Computed values

SiO2(101) (α-cristobalite, 4.9 single silanols/nm²), band of the antisymmetric Mo-Cl stretch of Cl bonded to Mo (the lower in wavenumber of 2 such; one mode per cell) at the reacting site before the step O-MoCl4* + AlEt3 → O-MoEtCl3* + AlEt2Cl (earlier: MoCl5 binds at O-H and loses Cl as HCl), 1.6 nm² cell
functional: rev-vdW-DF2
remark: such values missed their lab check in r2SCAN+rVV10; less sure, as it couples to atoms that were held
harmonic wavenumber: 372 cm⁻¹

bare monoclinic ZrO2(-111), F atom (bonded to Zr of the surface) of the adsorbed product of the step WF5* → WF4* + F* (earlier: WF6 dissociates at its bond to F), coverage 0.75 per nm²
functional: r²SCAN on r²SCAN+rVV10 geometries
remark: the product may have lower forms
ground-state q_Bader(F): -0.72 e
Bader atomic charge q(F) in the core-hole final state, hole charge counted: 0.01 e
Bader electrons gained by the adsorbate upon core-hole creation (overestimates the charge transfer): 0.20

the gas-phase reaction AlMeCl2(CO) → AlMeCl2 + CO
functional: ωB97M-V//PBE0-D3(BJ)
remark: this method missed its lab check
Gibbs energy change on reaction at 298 K and 1 bar: -8 kJ mol⁻¹
Gibbs energy change on reaction at 500 K and 1 bar: -38 kJ mol⁻¹

gallium vacancy in the vicinity of the interface between a pseudomorphic Al0.5Ga0.5N layer and GaN(0001), 1.0 Å into the Al0.5Ga0.5N from interface 2, the N face, (000-1), of GaN against Al0.5Ga0.5N, at a site bonded to 4 N
functional: HSE
remark: one site in one model; the defect moves or rebonds away from this site; this method missed its lab check
effective electron correlation energy, U_eff, of the defect in charge state +3: 0.98 eV

BAs (F-43m) with S on 3.12% of the As sites (1.1×10²¹ cm⁻³), periodic array of neutral dopants, at the undoped r2SCAN lattice, no spin-orbit coupling
functional: LAK on r²SCAN geometries
remark: not checked against measurements
E_F − E_C (rigid-band approximation, undoped host at the same electron concentration): 0.292 eV
D(E_F) for rigid bands of the pure host at matched electron density: 6.6e+21 per eV per cm³

vacuum-separated ZrO2 (101) slab containing 6 cation planes and constructed from the tetragonal structure (space group P42/nmc), indexed on a 3.6 × 3.6 × 5.2 Å cell, with 2 H2O taken up on each face, doped with 2 Al for Zr and 1 O vacancy per 45 Å² cell, dopants in the middle layers
functional: PBEsol on r²SCAN+rVV10 geometries
remark: not checked against measurements; the doped film is only metastable; sensitive to the arrangement of H
unsigned change in vacuum-level step relative to the undoped film: 0.57 eV

Cl-terminated Si(100)-(2×1) (one Cl per dimer atom), etch step (*Si)2(*SiCl)CCl + HCl(g) → (*Si)2CHCl + *SiCl2 (HCl breaking the C-Si dimer bond; C in place of the reacting Si atom), 1.18 nm² cell
functional: RPBE//r²SCAN+rVV10
remark: r2SCAN+rVV10 missed its lab check on barriers; a lower path may exist
intrinsic activation barrier (referenced to the adsorbed reactants): 2.29 eV
ΔE‡ measured from the separated reactants: 2.34 eV
backward barrier: 2.75 eV
overall activation barrier ΔE‡ (largest uphill difference between any state and a subsequent one): 2.34 eV

a bilayer of α-In2Se3-type Ga2Te3 (fourfold side up) on α-In2Se3-type Ga2Te3 (fourfold side down) midway between AbBcA BcAaB and AbBcA CaBbC stacking, sites lettered from the bottom, anions in capitals
functional: LDA
remark: not checked against measurements; rough, as the gap is nearly or fully closed; a layer's own planes slip at some shifts, so it may keep its form only by symmetry; a layer's own planes begin to slip between the stable stackings
ΔE vs. AbBcA BcAaB stacking: 26.20 meV per unit cell

CuAu-I ordered In0.5Ga0.5As (space group P-4m2, No. 115), Au dopant on a Ga site, net spin 0 μB at charge 0 and 1 μB at charge -1
functional: DD-r²SCAN
remark: the spin is unsure; from an extrapolated curve; such barriers missed their lab check, and real ones can be far lower
classical thermal barrier for hole capture from the 1D configuration-coordinate model, starting charge state -1: 0.33 eV

hydroxylated wurtzite ZnO(10-10), with 3.0 terminal OH, 3.0 bridging OH and 3.0 H2O per nm², S atom (in C2H5S; bonded to C, and to Zn of the surface; accepting 2 H bonds from O) of reacted EtSH (split into C2H5S (on Zn) and H2O (with OH from the slab, with no bond to the surface)), coverage 0.75 per nm²
functional: r²SCAN ΔSCF on r²SCAN+rVV10 geometries
remark: its lab check passed, but had no case like this; other products may be lower
S 2p3/2 BE (vs. E_vac of the adsorbate-free surface, one-point calibration to experiment): 166.19 eV

outward diffusion of H at the Ru(10-11) surface, 1.5 H atoms/nm², from its most stable site up to 2.15 Å deep to that on the surface, no tunneling
functional: BEEF-vdW + harmonic transition-state theory on rescaled rev-vdW-DF2 geometries and vibrations
remark: the same calculation in rev-vdW-DF2 missed its lab check
log10 of the rate coefficient in 1/s at 200 °C: 7.4
log10 of the rate coefficient in 1/s at 300 °C: 8.4
log10 of the rate coefficient in 1/s at 400 °C: 9.1

CH3OH* → CH2OH* + H* on Mo(110) precovered with 3.6 PF3/nm², 1.12 nm² cell
functional: rev-vdW-DF2
breaking C-H bond distance at the TS: 1.50 Å
modulus of the imaginary harmonic frequency of the transition structure on a rigid slab: 1088 cm⁻¹
Bader charge on the adsorbate in the transition state (net): -0.26 e
ZPE difference between transition state and initial state: -0.18 eV

(-111)-oriented monoclinic HfO2 after surface hydroxylation (2.3 × 10¹⁴ terminal and 2.3 × 10¹⁴ bridging OH groups/cm²), N atom (in C4H12GaN2; bonded to 2 C and Ga, and to Hf of the surface; one of 2 alike) of the adsorbed product of the step O-H* + Ga(NMe2)3 → O-Ga(NMe2)2* + HNMe2, coverage 0.76 per nm²
functional: r²SCAN ΔSCF on r²SCAN+rVV10 geometries
remark: its lab check passed, but had no case like this; the product may have lower forms
N 1s BE (vs. E_vac of the adsorbate-free surface, one-point calibration to experiment): 403.57 eV

perovskite-phase BaZrO3 with 1 aluminum and 1 niobium co-substituted for zirconium in every 8 formula units, lowest arrangement found, stress-free, space group Pm-3m
functional: r²SCAN+rVV10
remark: not checked against measurements
average distance from Nb to its bonded neighbors: 2.004 Å
minimum bond length around Nb: 2.004 Å
effective coordination number of Nb: 6
max. Nb displacement from ideal site: 0.00 Å
max. O displacement from ideal site: 0.07 Å

amorphous 1:1:2 indium-gallium-zinc oxide, O atom (bonded to 3 In and 1 Zn; 2.69 Å from the defect) at interstitial H (charge -1; as H on metal; nearest metals Ga at 1.7 Å, In at 1.9 Å, Zn at 2.8 Å, Zn at 2.9 Å and Zn at 3.2 Å)
functional: r²SCAN
remark: such values missed their lab check; a learned potential made the glass; usually not the lowest form at this charge
¹⁷O QCC (C_Q): -2.35 MHz
EFG asymmetry parameter η: 0.77

one P atom on free-standing monolayer 1H-MoS2 with two S vacancies, one in each face and as close as they can be, where it lands
functional: HSE06-D3(BJ) on r²SCAN+rVV10 geometries
net spin magnetic moment μ_s: 1 Bohr magnetons
calculated band gap at Γ for a periodic sheet of 79 atoms: 1.24 eV

Ti2CN (space group I4_1/amd, No. 141), F at a vacancy trap on the N sublattice
functional: r²SCAN
remark: not checked against measurements; the lowest interstitial has a host atom off its site, which may take a high barrier to reach; in the undisturbed crystal it would dissolve less, bind to vacancies much more strongly and perhaps move faster
log10 of the vacancy concentration per host atom required to trap 50% of the F at 100 °C: -69.2
log10 of the vacancy concentration per host atom required to trap 50% of the F at 400 °C: -38.3
log10 of the vacancy concentration per host atom required to trap 50% of the F at 800 °C: -24.0

low-density a-InGaZnO4 (ρ = 5.24 g/cm³), O vacancy holding one H (charge 0; as H on metal; the missing O was bonded to 2 Ga and 1 Zn; nearest metals Ga at 2.1 Å, Ga at 2.5 Å, Zn at 2.7 Å, Ga at 3.4 Å and In at 3.4 Å)
functional: HSE
remark: not checked against measurements; a learned potential made the glass
relative energy referenced to the average of the two adjacent charge states (if positive, not stable at any Fermi level): 1.26 eV

4H-SiC, vacancy–N defect pair (Vac_C–N_C), on the hexagonal site of C and the quasi-cubic site of C, net spin 0 μB at charge +1 and 1 μB at charge 0, in a metastable form at charge 0
functional: DD-r²SCAN
remark: a lower electronic state was found; such values missed their lab check
Franck–Condon shift d_FC in charge state +1, from the geometry of charge state 0: 0.73 eV
HR factor, q = +1, starting at the q = 0 geometry: 20
effective phonon energy at charge +1, +1/0 configuration coordinate: 33 meV
Franck–Condon shift d_FC in charge state 0, from the geometry of charge state +1: 0.61 eV
HR factor, q = 0, starting at the q = +1 geometry: 18
effective phonon energy at charge 0, +1/0 configuration coordinate: 30 meV

W(110)/m-HfO2(010)/W(110) (+5.6 O/nm²), O atom (bonded to 1 W at 1.99 Å and 2 Hf at 2.09 to 2.14 Å; 2.2 Å from the defect's centre; 2.1 Å into the monoclinic HfO2(010) from the electrode's outer plane) at an O vacancy (1.8 Å into the monoclinic HfO2(010) from the electrode's outer plane) in a stack
functional: PBEsol ΔSCF on r²SCAN geometries
remark: atoms' shifts narrowly missed their lab check; one small model of the interface
O 1s core-level shift relative to the same atom in the defect-free structure: -0.59 eV
O 1s chemical shift due to initial-state effects, relative to the same atom in the defect-free system: -0.82 eV
final-state component of the O 1s CLS vs. the same atom in the defect-free cell: 0.23 eV

monoclinic Ga2O3, Zr–Be defect pair (Zr_Ga–Be_Ga), in its lowest form at each charge
functional: r²SCAN
remark: not checked against measurements
algebraically smallest eigenvalue of P_ij, the elastic dipole tensor, in the 0 charge state (positive if the crystal expands): -2.4 eV
median of the three elastic dipole tensor eigenvalues for the defect with charge 0 (positive when the crystal tends to expand): -0.4 eV
largest eigenvalue of the defect force-dipole tensor at charge 0 (positive when the defect expands the lattice): 0.1 eV

Si2N2O (space group Cmc21), Sc on Si's site, charge +1, spin 1, about C1 symmetry
functional: DD-PBE0 on HSE06 geometries
net spin magnetization summed over all N sites: 1.89 electrons
net spin magnetization summed over all O sites: 0.12 electrons
net spin magnetization summed over all Sc sites: -0.01 electrons
net spin magnetization summed over all Si sites: 0.00 electrons

non-crystalline Ga-Zn oxide of metal composition Ga:Zn = 5:1, O atom (bonded to 3 Ga; 3.19 Å from the defect) at interstitial H (charge +1; as a hydroxyl; nearest metals Ga at 2.4 Å, Ga at 2.4 Å, Ga at 2.4 Å, Ga at 2.5 Å and Ga at 2.9 Å)
functional: r²SCAN
remark: not checked against measurements; a learned potential made the glass; without the cell's charged background, about 0.2 eV higher per unit of positive charge; with the core hole its sign may differ
O 1s XPS binding energy shift (initial-state approximation) referenced to the mean of all O sites in the defect-free film: 0.55 eV
initial-state O 1s core-level shift (CLS) from the same atom's binding energy in the pristine structure: 0.49 eV

gaseous TaCl2(OH), name: dichloro(hydroxo)tantalum
functional: r²SCAN-D4//ωB97X-D3(BJ)
remark: not checked against measurements
anion VDE (rearranged anion structure): 1.24 eV

GaN (gallium nitride), vacancy–Li defect pair (Vac_N–Li_Ga), charge 0, spin 1/2, about Cs symmetry, nucleus: Ga with 3 N at 1.90 to 1.91 Å, with the most spin, mean of 2 alike
functional: r²SCAN on HSE06 geometries
remark: this charge is never the stable one
⁶⁹Ga quadrupolar coupling constant C_Q: 70.6 MHz
net spin within the atom's Voronoi cell: 0.193 electrons

α-Al2O3 (space group R-3c, No. 167), Cl–Ca defect pair (Cl_O–Ca_Al), charge +2, spin 1, about C1 symmetry, nucleus: Al with 6 O at 1.78 to 2.24 Å, 2.24 Å from the atom with the most spin
functional: r²SCAN on HSE06 geometries
quadrupole coupling constant C_Q(²⁷Al): -7.59 MHz
net spin within the atom's Voronoi cell: -0.005 electrons

the reactant complex of the gas-phase protolysis Cu(dmap)2 + H2O2 → Cu(dmap)(OOH) + Hdmap, doublet; Hdmap: 1-dimethylamino-2-propanol, dmap: 1-dimethylamino-2-propoxide
functional: PW6B95-D3(BJ)//ωB97X-D3(BJ)
remark: not checked against measurements
ΔH_298 with respect to the isolated reactants: -59.7 kJ mol⁻¹

the reaction NH3* + Cl* → NH2* + HCl* on Ir(111) precovered with 7.8 Cl per nm², 1.03 nm² cell
functional: optB88-vdW//rev-vdW-DF2
remark: the same calculation in rev-vdW-DF2 missed its lab check on clean surfaces' barriers; the layer rearranges into a higher form than its reference, and a lower one may exist; the barrier may be too high, as the path starts above the reactants' lowest state; the search may have missed a lower arrangement of the layer
E_a relative to separately adsorbed reactants: 1.76 eV
reverse activation energy relative to the separately adsorbed products: 0.29 eV

interstitial Ir in amorphous Sc2O3, charge +1, mean over cells
functional: r²SCAN
remark: not checked against measurements; a learned potential made the glass; a saddle is unconfirmed; a lower path may be missing
migration barrier over 10 Å from the lowest-energy site: 3.60 eV

Ge, substitutional Ag impurity, at the measured lattice, charge -2, spin 1/2, about Cs symmetry, nucleus: Ge with 4 Ge at 2.43 to 2.46 Å, 6.17 Å from the atom with the most spin
functional: HSE
remark: probably depends on the cell's size; sensitive to the k-mesh
net spin within the atom's Voronoi cell: 0.013 electrons
s-projected spin magnetization within the atom's PAW sphere: 0.002 electrons
integrated p spin density inside the atomic PAW sphere: 0.007 electrons

gas-phase ligand exchange AlF3 + Si(CH3)3(N(CH3)2) → Al(N(CH3)2)F2 + SiF(CH3)3
functional: PBE0-D3(BJ)//ωB97X-D3(BJ)
remark: not checked against measurements; the saddle lies below the separated products
enthalpy of the singlet transition state relative to the separated reactants at 298 K: -53.0 kJ mol⁻¹

amorphous 2:3:1 indium-gallium-zinc oxide, O atom (bonded to 2 Ga and 1 Zn; 3.33 Å from the defect) at interstitial H (charge +1; as a hydroxyl; nearest metals Zn at 2.3 Å, Ga at 2.6 Å, In at 2.6 Å, In at 2.7 Å and Ga at 2.9 Å)
functional: r²SCAN
remark: not checked against measurements; a learned potential made the glass; without the cell's charged background, about 0.2 eV higher per unit of positive charge; with the core hole its sign may differ
O 1s XPS binding energy shift (initial-state approximation) referenced to the mean of all O sites in the defect-free film: -0.03 eV
initial-state O 1s core-level shift (CLS) from the same atom's binding energy in the pristine structure: 0.11 eV